First-principles data

| Formula | Case | Functional | Remark | Result |
|---|---|---|---|---|
| gas-phase reaction GaMe2Et → GaMe2 + Et | - | a collision-limit estimate on r2SCAN-D4//PBE0-D3(BJ) | not checked against measurements | log10 of an upper bound on the high-pressure rate constant in s⁻¹ (200 °C) -10.4; log10 of an upper bound on the high-pressure rate constant in s⁻¹ (300 °C) -5.2; log10 of an upper bound on the high-pressure rate constant in s⁻¹ (400 °C) -1.6 |
| amorphous Si3N4 with surface densities of 4.3 NH2 and 4.3 NH per nm² | reaction [C5H7O2]* + Ru(tmm)(CO)3 → [C5H7O2]Ru(tmm)(CO)2* + CO (Ru(tmm)(CO)3 = tricarbonyl(trimethylenemethane)ruthenium) at a full inhibitor layer of acetylacetone (enol) (bound by Hacac + NH2* → C5H7O2* + NH3; 3.4 per nm²), 1.16 nm² cell | rev-vdW-DF2//r2SCAN+rVV10 | not checked against measurements; its edge-sharing tetrahedra may be unusually reactive; one patch of a glass that a learned potential made; the slab has a lower form | reaction energy (from the separated reactants to the adsorbed products) 0.69 eV; reaction energy (from the separated reactants to the separated products) 0.81 eV |
| amorphous Al2O3 with 7.2 OH per nm² | reaction MoO2Br2 → MoO2Br* + Br* at a full inhibitor layer of bis(dimethylamino)dimethylsilane (bound by SiMe2(NMe2)2 + H* → SiC4H12N* + C2H7N; 1.8 per nm²), less one molecule per cell,, 1.11 nm² cell | r2SCAN+rVV10 | one patch of a glass that a learned potential made; the slab has a lower form | reacting Mo-O distance at the transition state 2.15 Å; reacting Br-Al distance at the transition state 3.55 Å; reacting Mo-Br distance at the transition state 3.56 Å; reacting O-Al distance at the transition state 1.79 Å |
| H-passivated Si0.5Ge0.5(100)-2×1 (one H on every dimer atom) after an uptake of 2.4 HCl/nm² | recoil ejection of GeH2 from the surface, kick along the outward normal to the group GeH2 as a whole, which has 2 Ge-Ge bonds to the surface and whose Ge lies 3.11 Å below the highest atom, 1.22 nm² cell at 0 K | r2SCAN+rVV10 on r2SCAN geometries | not checked against measurements | frozen-atom removal energy (to take neutral GeH2 far away with every atom frozen) 4.46 eV |
| Ru_4 cluster adsorbed on the α-cristobalite SiO2(101) surface at a coverage of 4.9 single silanols/nm² | unreacted with the surface | rev-vdW-DF2 | the same calculation in r2SCAN+rVV10 missed its lab check; rests on an intact structure that is metastable against reacting with the surface; the flat form isn't level | energy of the heaped or upright form less the flat-lying form -0.44 eV |
| hydrogenated amorphous silicon, with 10% H (modelled as H12Si108) | reaction Si-H + H2 → Si-H + H2 of one molecule with one Si-H bond, at one 1.5 Å bond picked for a low product, with the attacked Si bonded to 1 H and 3 Si, and the leaving H to 1 Si, with the molecule beside it, before it reacts | r2SCAN+rVV10 | a learned potential made the glass | Bader charge of the attacked Si 0.59 e; Bader charge of the leaving H -0.63 e; Bader charge of the molecule's attacking H 0.00 e; Bader charge of the transferred H -0.01 e |
| Si–N scission reaction between F⁻ and a water-solvated silicon nitride cluster (Si(NH2)2F-NH2) | 3 further explicit waters, etchant at 1 mol/L, associative path | DLPNO-CCSD(T)/CBS//B3LYP-D4 plus ωB97M-V/SMD solvation | this method missed its lab check | Gibbs energy of the reactant complex relative to the separated reactants (25 °C) 40.3 kJ/mol; Gibbs energy of the first transition state relative to the separated reactants (Si-O forms, 25 °C) 72.5 kJ/mol; Gibbs energy of the first intermediate relative to the separated reactants (adduct, 25 °C) 58.7 kJ/mol; Gibbs energy of the second transition state relative to the separated reactants (2 H transfers, 25 °C) 79.9 kJ/mol; Gibbs energy of the second intermediate relative to the separated reactants (adduct, 25 °C) -7.4 kJ/mol; Gibbs energy of the third intermediate relative to the separated reactants (adduct, 25 °C) -1.3 kJ/mol |
| F on O's site in amorphous In-Ga-Zn oxide (In:Ga:Zn = 1:1:2) | at an O site originally bonded to Ga at 1.79 Å, Ga at 1.85 Å, Zn at 1.94 Å | HSE06 (relaxed in HSE06) | a learned potential made the glass; not checked against measurements; one site in one model | reaction energy of filling the O vacancy (negative if favourable) (from ½F2, charge 0 when empty and +1 when filled, Fermi level at the conduction band minimum) -3.63 eV |
| monoclinic polymorph of ZrO2 (space group P21/c) | clamped to the polar phase's (101) plane at +3% biaxial strain, in its own lowest orientation | r2SCAN+rVV10 | - | mean Born effective charge of Zr 5.33 e; mean Born effective charge of O -2.66 e |
| amorphous HfO2 film surface with an areal OH density of 6.7/nm² | reaction Ru(EtCp)2 → Ru(EtCp)* + EtCp* (Ru(EtCp)2 = bis(ethylcyclopentadienyl)ruthenium), 1.19 nm² cell | HSE06-D3(BJ)//r2SCAN+rVV10 | r2SCAN+rVV10 missed its lab check on barriers; one patch of a glass that a learned potential made; the saddle may be that of another motion | transition-state energy (relative to the separated reactants) 1.68 eV |
| amorphous Ta2O5 film surface with an areal OH density of 4.7/nm² | reaction O-H* + MoCl5 → O-MoCl4* + HCl at a full inhibitor layer of butylphosphonic acid (bound by BuPO3H2 + OH* → PC4H10O3* + H2O; 4.7 per nm²), less one molecule per cell,, 1.27 nm² cell | HSE06-D3(BJ)//r2SCAN+rVV10 | not checked against measurements; one patch of a glass that a learned potential made; other bonds change too; the reference layer relaxed to a lower form; the separated products may be too high; the slab has a lower form | reaction energy (from the separated reactants to the separated products) -0.05 eV |
| dipolar dissociation (DD) channel e⁻ + CoF(OH) → [OH]⁻ + [CoF]⁺ + e⁻ (gas phase) | - | PBE0-D3(BJ)//ωB97X-D3(BJ) | not checked against measurements | thermochemical threshold energy at 0 K 11.24 eV |
| the aqueous cleavage of the Y-O bond of Y(OH)2(H2O)-OSi(OH)3 (a cluster model of a silicate of Y) by HF with H3O⁺ | 3 further explicit waters, etchant at 1 mol/L, its parts already together, a path on which the metal first binds the new group | r2SCAN-D4/SMD//B3LYP-D4 | this method missed its lab check; the change with temperature is unreliable; the metal has fewer neighbors than in many solids, so may react far more easily than its film; the metal may hold too few waters; ωB97M-V's barriers on metals are below measured ones; forms with a further bridge, which can be much lower, were left out | log10 of the Eyring rate per bond in s⁻¹ (80 °C, 1 mol/L of preassociated etchant) 5.8 |
| tetragonal (P42/nmc) Hf0.75Zr0.25O2 with uncompensated vacancies on 1.56% of the O sites | stress-free, one quasi-random Hf24Zr8O63 cell | DFT (LDA) | the same calculation in r2SCAN+rVV10 missed its lab check; functionals disagree widely | mean static permittivity (at fixed strain) 52.0; lowest principal static permittivity (at fixed strain) 18.8; middle principal static permittivity (at fixed strain) 67.5; highest principal static permittivity (at fixed strain) 69.7 |
| dangling bond of Si3≡C• type near the Al2O3/4H-SiC(0001) interface | 0.9 Å into the 4H-SiC from interface 2, the C face, (000-1), of 4H-SiC against Al2O3, total charge 0, reaction: C• + H2 → C-H + H | DFT-HSE06 | one path at one site in one model; the released atom ends up bonded, not free; this method missed its lab check | energy of the initial state relative to the neutral dangling bond alone and H2 in the gas 0.92 eV; energy of the transition state relative to the neutral dangling bond alone and H2 in the gas 0.95 eV; reaction energy from separated reactants to separated products 0.26 eV |
| aqueous [Ni(H2NSO3)(H2O)5]⁺ | octahedral, triplet, ligand bound by 1 amide N; ligand, in any protonation state: sulfamate | ωB97M-V/SMD//B3LYP-D4 with no outer waters | a structure keeps a stray imaginary mode | intrinsic atomic orbital charge on Ni 1.39 e; intrinsic atomic orbital charge on the H2NSO3 ligand -0.76 e; mean intrinsic atomic orbital charge per water ligand 0.07 e; intrinsic atomic orbital charge on the most positive H 0.435 e; spin population on Ni 1.77 |
| a Ge dangling bond (backed by two Ge and one O) near the interface of GeO2 on Ge(001) | 0.8 Å into the Ge from interface 1 | DFT-HSE06 | one site in one model | net spin moment (charge state 0) 1 μB; length of the Ge atom's shortest bond, to O (charge state 0) 1.769 Å; intrinsic atomic orbital (IAO) charge of the Ge atom (charge state 0) 0.56 e; largest Hirshfeld spin of one atom, on Ge (charge state 0) 0.44 μB |
| gas-phase ion-pair formation e⁻ + WCl5(OEt) → WCl4(OEt)⁺ + Cl⁻ + e⁻ | - | B2GP-PLYP-D3(BJ)//ωB97X-D3(BJ) | not checked against measurements | thermochemical threshold energy at 0 K 6.69 eV |
| the aqueous cleavage of the Ge-S bond of GeH2(OH)-SGeH3 (a cluster model of GeS2) by OH⁻ | 3 further explicit waters, etchant at 1 mol/L, associative path | ωB97M-V/SMD//B3LYP-D4 | this method missed its lab check; the change with temperature is unreliable | Gibbs energy barrier at 80 °C (largest rise from the reactants or any minimum reached first) 51.0 kJ/mol; log10 of the Eyring rate per bond in s⁻¹ (80 °C, 1 mol/L of etchant) 5.3 |
| 4H-SiC | Gd(C) defect, on the 2a site with 4 Si neighbours at a mean 1.89 Å | DFT-HSE06 | the host's gap may be too narrow; not checked against measurements; 4f levels left out | transition level above valence band (+1/-1) 2.55 eV; transition level below conduction band (+1/-1) 0.59 eV |
| wurtzite AlN with Zn on 8.33% of the cation sites and Hf on 8.33% of the cation sites | (0001) film at +2% biaxial strain, one quasi-random Al40Zn4Hf4N48 cell, single domain | r2SCAN+rVV10 | not checked against measurements | elastic constant C11 333 GPa; elastic constant C12 120 GPa; elastic constant C13 113 GPa; elastic constant C33 269 GPa; elastic constant C44 116 GPa |
| amorphous InGaZnO4 of low density (5.53 g/cm³) | O atom (bonded to 2 Ga and 1 Zn at 1.84 to 2.02 Å), defect-free, quenched sample 7 | r2SCAN with semicore states | such values missed their lab check; a learned potential made the glass | quadrupole coupling C_Q of ¹⁷O 4.08 MHz |
| amorphous InGaZnO_x (In/Ga/Zn molar ratio 1/2/1) | O atom (bonded to 1 In, 1 Ga and 1 Zn; 3.01 Å from the defect) at an O vacancy (charge 0; the missing O was bonded to 2 Ga and 1 Zn; nearest metals Ga at 1.5 Å, Ga at 1.6 Å, Zn at 2.1 Å, Zn at 3.4 Å and Ga at 3.5 Å) | DFT-r2SCAN | not checked against measurements; a learned potential made the glass; with the core hole its sign may differ | initial-state O 1s binding-energy shift (relative to its element's mean in the defect-free film) -0.37 eV; initial-state O 1s binding-energy shift (relative to the same atom without the defect) 0.17 eV |
| Sr5Ti4O13 (Ruddlesden-Popper) | (001) film at +1% biaxial strain, space group Cmc21 | r2SCAN+rVV10 | not checked against measurements; its symmetry isn't settled | share of O in the valence band edge 0.99; share of Ti in the conduction band edge 0.94 |
| splitting of an adsorbed CN species into atomic C and atomic N, both adsorbed on Ru(10-11) | - | optB88-vdW//rev-vdW-DF2 | the same calculation in rev-vdW-DF2 missed its lab check | activation barrier from the adsorbed reactant 1.30 eV |
| thermal atomic layer deposition of Al3Ta from TaF5, followed by AlCl3 and then H2, on the Al-terminated Al3Ta(110) surface | doses: 10 Pa for 2 s then 100 Pa for 10 s then 100 Pa for 10 s, with 5 s purges | a mean-field microkinetic model on r2SCAN+rVV10//rev-vdW-DF2 (worse than guessing on published processes) | this model missed its lab check; saturation is unsure, as dense layers rebuild the surface; no growth of Al3Ta, with solid AlF3 favoured; that may be false, as this functional puts deposition too far uphill; not yet steady; the outcome rests on a by-product's vapour pressure, which is very unsure | net Al growth per cycle (200 °C) -0.14 atoms/nm²; net Ta growth per cycle (200 °C) 0.082 atoms/nm² |
| W in place of one Ni atom 0.5 Å below the Ni/Si-terminated NiSi(111) surface | axes b < a < c | rev-vdW-DF2 | this method missed its lab check on pure metals | substitution energy (W taken from solid W, Ni returned to ferromagnetic solid Ni) 2.26 eV; segregation energy (from the like site 4.0 Å deep, negative if this site is favored) 0.36 eV |
| reaction Co(tmeda)Cl* + Al(CH3)3Cl* → Co(tmeda)(CH3)Cl* + Al(CH3)2Cl* on Al/Co-terminated CoAl(110) | tmeda: tetramethylethylenediamine | harmonic transition-state theory on RPBE//rev-vdW-DF2 | only an estimate, as no saddle converged | log10 of the backward rate constant in s⁻¹ (300 °C, per site at unit coverages) 3.8 |
| the reaction Mo(PF2)(PF3)* → Mo(PF3)* + PF2* on Mo(110) | - | harmonic transition-state theory on RPBE//rev-vdW-DF2 | - | log10 of the forward rate constant in s⁻¹ (200 °C) 10.6; log10 of the forward rate constant in s⁻¹ (300 °C) 11.1; log10 of the forward rate constant in s⁻¹ (400 °C) 11.4; log10 of the backward rate constant in s⁻¹ (300 °C, per site at unit coverages) 10.3 |
| fourth transition state in the aqueous cleavage of the Si-N bond of SiH(NH2)2-NHSiH3 (a cluster model of hydrogen-rich nitride or polysilazane) by water (helped by H3PO4) | 3 further explicit waters, etchant at 1 mol/L, associative path; at this point: H transfer | ωB97M-V/SMD//B3LYP-D4 | - | Si-N Wiberg bond order (bond to the leaving group) 0.63; intrinsic atomic orbital charge on the central Si 1.49 e; intrinsic atomic orbital charge on the leaving N -1.15 e |
| gaseous RuCl3(OH)⁻ | quartet, anion of: trichloro(hydroxo)ruthenium | r2SCAN-D4//ωB97X-D3(BJ) | - | electronic energy of the doublet relative to the quartet 0.62 eV |
| MeSO3H adsorbed on bare θ-TaN(0001), ending in Ta | coverage 1.12 per nm², intact | r2SCAN+rVV10 | the surface is metastable, as it has a lower form; at best metastable, as a reacted form is lower in r2SCAN+rVV10 | shortest bond from adsorbate O to surface Ta 2.11 Å; largest change in O-H bond length on adsorption 0.121 Å; largest change in S-O bond length on adsorption -0.074 Å; largest change in S-C bond length on adsorption -0.011 Å |